{"formula": "MgPd12Au3", "sg": "P4/mmm", "xc": "r2SCAN meta-GGA", "average QTAIM charge of Mg [e]": 1.62, "average QTAIM charge of Pd [e]": -0.10, "average QTAIM charge of Au [e]": -0.16}
{"formula": "monoclinic LiGeTaO₅", "sg": "C2/c", "xc": "r2SCAN meta-GGA", "average QTAIM charge of Li [e]": 0.91, "average QTAIM charge of Ge [e]": 2.51, "average QTAIM charge of Ta [e]": 3.11, "average QTAIM charge of O [e]": -1.31}
{"formula": "monoclinic Ba₅Ni", "sg": "Cm", "xc": "r2SCAN meta-GGA", "average QTAIM charge of Ba [e]": 0.35, "average QTAIM charge of Ni [e]": -1.77}
{"formula": "orthorhombic Y₂Co₃Ga₅", "sg": "Ibam", "xc": "r2SCAN meta-GGA", "average QTAIM charge of Y [e]": 1.67, "average QTAIM charge of Co [e]": -0.57, "average QTAIM charge of Ga [e]": -0.32}
{"formula": "tetragonal Pd₁₂Sn₃Te", "sg": "P4/mmm", "xc": "r2SCAN meta-GGA", "average QTAIM charge of Pd [e]": -0.24, "average QTAIM charge of Sn [e]": 0.87, "average QTAIM charge of Te [e]": 0.29}
{"formula": "cubic FeSeS", "sg": "P2₁3", "xc": "r2SCAN meta-GGA", "average QTAIM charge of Fe [e]": 0.71, "average QTAIM charge of Se [e]": -0.17, "average QTAIM charge of S [e]": -0.53}
{"formula": "orthorhombic Sc₂AgGa₃", "sg": "Pmm2", "xc": "r2SCAN meta-GGA", "average QTAIM charge of Sc [e]": 1.47, "average QTAIM charge of Ag [e]": -0.88, "average QTAIM charge of Ga [e]": -0.68}
{"formula": "hexagonal TaMnGaC", "sg": "P6₃mc", "xc": "r2SCAN meta-GGA", "average QTAIM charge of Ta [e]": 1.39, "average QTAIM charge of Mn [e]": 0.88, "average QTAIM charge of Ga [e]": -0.49, "average QTAIM charge of C [e]": -1.77}
{"formula": "tetragonal MgAg₉Ga₂", "sg": "P4/mmm", "xc": "r2SCAN meta-GGA", "average QTAIM charge of Mg [e]": 1.57, "average QTAIM charge of Ag [e]": -0.23, "average QTAIM charge of Ga [e]": 0.25}
{"formula": "tetragonal WMnAl", "sg": "I4mm", "xc": "r2SCAN meta-GGA", "average QTAIM charge of W [e]": -0.95, "average QTAIM charge of Mn [e]": -0.59, "average QTAIM charge of Al [e]": 1.54}
{"formula": "rhombohedral Sr₃CdPtO₆", "sg": "R3̄c", "xc": "r2SCAN meta-GGA", "average QTAIM charge of Sr [e]": 1.60, "average QTAIM charge of Cd [e]": 1.18, "average QTAIM charge of Pt [e]": 1.44, "average QTAIM charge of O [e]": -1.24}
{"formula": "rhombohedral CuMn₃O₈", "sg": "R3̄m", "xc": "r2SCAN+U", "average QTAIM charge of Cu [e]": 1.41, "average QTAIM charge of Mn [e]": 1.99, "average QTAIM charge of O [e]": -0.92}
{"formula": "Ta6MnFe5", "sg": "Immm", "xc": "r2SCAN meta-GGA", "average QTAIM charge of Ta [e]": 0.81, "average QTAIM charge of Mn [e]": -0.76, "average QTAIM charge of Fe [e]": -0.82}
{"formula": "tetragonal Nb₅Pd₄Pt", "sg": "P4/mmm", "xc": "r2SCAN meta-GGA", "average QTAIM charge of Nb [e]": 0.95, "average QTAIM charge of Pd [e]": -0.91, "average QTAIM charge of Pt [e]": -1.11}
{"formula": "monoclinic V₂Ni₆Pt", "sg": "C2/m", "xc": "r2SCAN meta-GGA", "average QTAIM charge of V [e]": 1.20, "average QTAIM charge of Ni [e]": -0.23, "average QTAIM charge of Pt [e]": -1.01}
{"formula": "monoclinic Sr₃Zn₄Ge₂", "sg": "C2/m", "xc": "r2SCAN meta-GGA", "average QTAIM charge of Sr [e]": 1.38, "average QTAIM charge of Zn [e]": -0.40, "average QTAIM charge of Ge [e]": -1.27}
{"formula": "Cs2KTe3", "sg": "Cmcm", "xc": "r2SCAN+rVV10", "average QTAIM charge of Cs [e]": 0.76, "average QTAIM charge of K [e]": 0.79, "average QTAIM charge of Te [e]": -0.77}
{"formula": "orthorhombic HfCo", "sg": "Cmcm", "xc": "r2SCAN meta-GGA", "average QTAIM charge of Hf [e]": 1.39, "average QTAIM charge of Co [e]": -1.39}
{"formula": "orthorhombic RbLiSb₂Se₄", "sg": "Cmcm", "xc": "r2SCAN+rVV10", "average QTAIM charge of Rb [e]": 0.80, "average QTAIM charge of Li [e]": 0.87, "average QTAIM charge of Sb [e]": 1.04, "average QTAIM charge of Se [e]": -0.94}
{"formula": "orthorhombic TaNb₆Ir", "sg": "Cmmm", "xc": "r2SCAN meta-GGA", "average QTAIM charge of Ta [e]": -0.06, "average QTAIM charge of Nb [e]": 0.34, "average QTAIM charge of Ir [e]": -1.98}
{"formula": "C5H5AgClN3O3", "sg": "P21212", "xc": "r2SCAN+rVV10", "average QTAIM charge of Ag [e]": 0.67, "average QTAIM charge of C [e]": 0.34, "average QTAIM charge of O [e]": -0.57, "average QTAIM charge of N [e]": -0.55, "average QTAIM charge of H [e]": 0.25, "average QTAIM charge of Cl [e]": -0.23}
{"formula": "monoclinic CsCd₅Cl₁₁", "sg": "C2/m", "xc": "r2SCAN+rVV10", "average QTAIM charge of Cs [e]": 0.88, "average QTAIM charge of Cd [e]": 1.20, "average QTAIM charge of Cl [e]": -0.63}
{"formula": "monoclinic LaY₃Mg₆", "sg": "P2₁/m", "xc": "r2SCAN meta-GGA", "average QTAIM charge of La [e]": 0.51, "average QTAIM charge of Y [e]": 0.95, "average QTAIM charge of Mg [e]": -0.56}
{"formula": "tetragonal CuAlTeO₆", "sg": "P4₂nm", "xc": "r2SCAN meta-GGA", "average QTAIM charge of Cu [e]": 1.55, "average QTAIM charge of Al [e]": 2.60, "average QTAIM charge of Te [e]": 3.49, "average QTAIM charge of O [e]": -1.27}
{"formula": "LiMnO(AsO4)", "sg": "P-1", "xc": "r2SCAN+U", "average QTAIM charge of Li [e]": 0.92, "average QTAIM charge of Mn [e]": 2.07, "average QTAIM charge of As [e]": 2.84, "average QTAIM charge of O [e]": -1.17}
{"formula": "tetragonal Y₅CuAu₄", "sg": "P4/mmm", "xc": "r2SCAN meta-GGA", "average QTAIM charge of Y [e]": 1.69, "average QTAIM charge of Cu [e]": -1.47, "average QTAIM charge of Au [e]": -1.74}
{"formula": "monoclinic Cs₂IF₇", "sg": "C2/c", "xc": "r2SCAN meta-GGA", "average QTAIM charge of Cs [e]": 0.94, "average QTAIM charge of I [e]": 3.09, "average QTAIM charge of F [e]": -0.71}
{"formula": "monoclinic Ag₂CuAlF₆", "sg": "C2/m", "xc": "r2SCAN meta-GGA", "average QTAIM charge of Ag [e]": 0.72, "average QTAIM charge of Cu [e]": 0.79, "average QTAIM charge of Al [e]": 2.64, "average QTAIM charge of F [e]": -0.81}
{"formula": "C14 Laves phase CsNa2", "sg": "P63/mmc", "xc": "r2SCAN meta-GGA", "average QTAIM charge of Cs [e]": 0.50, "average QTAIM charge of Na [e]": -0.25}
{"formula": "monoclinic C₁₂H₁₀Co₂O₁₁S₂", "sg": "C2/c", "xc": "r2SCAN+rVV10", "average QTAIM charge of Co [e]": 1.47, "average QTAIM charge of H [e]": 0.43, "average QTAIM charge of C [e]": 0.49, "average QTAIM charge of O [e]": -1.26, "average QTAIM charge of S [e]": 0.36}
{"formula": "monoclinic Rh₄PdPt₃", "sg": "C2/m", "xc": "r2SCAN meta-GGA", "average QTAIM charge of Rh [e]": 0.16, "average QTAIM charge of Pd [e]": 0.01, "average QTAIM charge of Pt [e]": -0.21}
{"formula": "orthorhombic BaMn₂O₄(O₂)₂", "sg": "Fddd", "xc": "r2SCAN meta-GGA", "average QTAIM charge of Ba [e]": 1.72, "average QTAIM charge of Mn [e]": 1.94, "average QTAIM charge of O [e]": -0.70}